First-principles data

When monoclinic sodium indium thorium oxide Na$_{3}$InThO$_{5}$ (No. 8) (compare: mixture) is calculated with RPBE, the RPBE band gap is 2.27 eV.

We ran RPBE on YCo2Si2 (I4/mmm) (compare: elements) and found that its RPBE band gap is 0.00 eV.

We ran RPBE on hexagonal SmZn$_{5}$ intermetallic (No. 191) (compare: unasked) (remark: 4f levels left out) and found that its RPBE band gap is 0.00 eV.

When tetragonal terbium nickel antimonide Tb$_{2}$NiSb$_{4}$ (No. 115) (compare: elements) is calculated with RPBE (remark: 4f levels left out), the RPBE band gap is 0.00 eV.

When monoclinic lithium zinc fluoride Li$_{4}$ZnF$_{6}$ (No. 5) (compare: mixture) is calculated with RPBE, the RPBE band gap is 5.79 eV.

We ran RPBE on orthorhombic barium strontium zirconium oxide BaSrZr$_{2}$O$_{6}$ (No. 44) (compare: mixture) and found that its RPBE band gap is 3.45 eV.

When monoclinic NaVSiO₅ (C2/c) (compare: mixture) is calculated with RPBE, the RPBE band gap is 2.00 eV.

We ran RPBE on LaYO3 (R3c) (compare: mixture) and found that its RPBE band gap is 4.33 eV.